Calculated properties

beta-Si3N4 [P6_3/m, no. 176], C substituting for Si, q = 0, point group Cs
functional: r2SCAN
mean C–N distance (defect C to 4 N neighbours): 1.539 Å
total spin moment m_spin: 0 Bohr magnetons